Computed values

crystal; system; method; remark; result
wurtzite AlN with Mg on 8.33% of the cation sites and Si on 8.33% of the cation sites; (0001) film at +3% biaxial strain, one quasi-random Al40Mg4Si4N48 cell, uniform polarization reversal through the layered hexagonal structure; DFT (PBEsol); not checked against measurements; "polarisation switching barrier 178.3 meV per formula unit; energy of the switched state relative to the initial state, with the dopant sites unchanged 2.2 meV per formula unit; spontaneous polarisation along c, taken as half the switched charge 119.3 μC cm⁻²"
polar orthorhombic (Pca21) HfO2 with Ca on 3.12% of the cation sites and Ta on 6.25% of the cation sites; stress-free, one quasi-random Hf29Ta2CaO64 cell, uniform polarization reversal with oxygen crossing the cation planes, through Pbcm; r2SCAN meta-GGA; not checked against measurements; "polarisation switching barrier 176.3 meV per formula unit; energy of the switched state relative to the initial state, with the dopant sites unchanged -0.2 meV per formula unit; spontaneous polarisation along c, taken as half the switched charge 69.3 μC cm⁻²"
Pca2₁ Hf0.5Zr0.5O2; (101) film, -3% biaxial strain, one Hf16Zr16O64 SQS, lowest-barrier unconstrained switching path found, 32 f.u.; r2SCAN+rVV10; "not checked against measurements; the path passes a structure below both polar states; its saddle is one of uniform reversal"; polarisation switching barrier 22.7 meV per formula unit
cation-deficient wurtzite Zn0.67Mg0.33O with 2.08% of cation sites vacant to compensate Ce on 2.08% of cation sites; 0 GPa, one Zn30Mg16CeO48 quasirandom supercell, lowest of the unconstrained ferroelectric switching paths found, 48 formula units; r2SCAN+rVV10; "not checked against measurements; its saddle is one of uniform reversal"; polarisation switching barrier 49.1 meV per formula unit
Pca2₁ HfO2 with 6.25% In on cation sites, compensated by vacancies on 1.56% of O sites; (111) film with ε_xx = ε_yy = -2% in the film plane, one Hf30In2O63 SQS supercell, homogeneous reversal via space group Pbcm, O atoms traversing the cation planes; r2SCAN+rVV10; not checked against measurements; "polarisation switching barrier 161.4 meV per formula unit; energy of the switched state relative to the initial state, with the dopant sites unchanged 9.5 meV per formula unit; spontaneous polarisation along c, taken as half the switched charge 67.0 μC cm⁻²; out-of-plane spontaneous polarization 40.0 μC cm⁻²"
polar orthorhombic (Pca21) ZrO2 with Ba on 6.25% of the cation sites and Ta on 12.5% of the cation sites; stress-free, single Zr26Ta4Ba2O64 special quasirandom structure, collective polarization reversal through the Pbcm intermediate with oxygen crossing the cation planes; HSE06 on r2SCAN+rVV10 geometries; not checked against measurements; polarisation switching barrier 102.0 meV per formula unit
Pca2₁ ZrO2; (101)-oriented film at -2% biaxial strain, lowest unconstrained polarization-switching path found for 32 formula units; r2SCAN+rVV10; not checked against measurements; polarisation switching barrier 40.0 meV per formula unit
polar orthorhombic (Pca21) HfO2 with Mg on 6.25% of the cation sites and W on 6.25% of the cation sites; unstressed, one Hf28Mg2W2O64 SQS, uniform polarization inversion, polar → tetragonal → reversed polar; DFT-LDA; "not checked against measurements; the tetragonal structure is distorted"; "polarisation switching barrier 63.2 meV per formula unit; energy of the switched state relative to the initial state, with the dopant sites unchanged -3.5 meV per formula unit; spontaneous polarisation along c, taken as half the switched charge 56.6 μC cm⁻²"